Computed values

crystal  space group  system  theory  remark  result
cubic NiSi2  No. 225  Cu substituting for Ni  r2SCAN + defect scattering theory  not checked against measurements; the real crystal may never be dilute in its defects  residual resistivity in the dilute limit 1.31 μΩ cm per at.%
tetragonal Al3Zr  No. 139  F interstitial, ZrAl3 prototype, tI16  r2SCAN + defect scattering theory  not checked against measurements  residual resistivity in the dilute limit (averaged over directions) 25.3 μΩ cm per at.%; residual resistivity in the dilute limit (along a) 19.6 μΩ cm per at.%; residual resistivity in the dilute limit (along c) 36.7 μΩ cm per at.%
hexagonal NbSi2  No. 180  C substituting for Si  r2SCAN + defect scattering theory  not checked against measurements  residual resistivity in the dilute limit (averaged over directions) 15.2 μΩ cm per at.%; residual resistivity in the dilute limit (along a) 18.1 μΩ cm per at.%; residual resistivity in the dilute limit (along c) 9.51 μΩ cm per at.%
cubic CoSi  No. 198  Ar substituting for Si  r2SCAN + defect scattering theory  not checked against measurements; only the initial slope, as a whole at.% may add far less; it's magnetic in only some functionals  residual resistivity in the dilute limit 1560 μΩ cm per at.%